crystal, system, method, remark, ¹⁷O QCC (C_Q) [MHz]
low-density non-crystalline InGaZnO₄ (mass density 5.24 g/cm³), "O atom (bonded to 2 Ga and 1 Zn; 2.93 Å from the defect) at an O vacancy holding one H (charge -1; as H on metal; the missing O was bonded to 2 Ga and 2 Zn; nearest metals Ga at 1.8 Å, Zn at 2.5 Å, Ga at 2.9 Å, In at 3.3 Å and Zn at 3.5 Å)", LAK on r²SCAN geometries, "such values missed their lab check; a learned potential made the glass; it may ionize in a larger cell; metals trap two of the electrons, and in HSE06 such forms are almost never as stable as charge +1; includes a lasting rearrangement of the glass", 4.85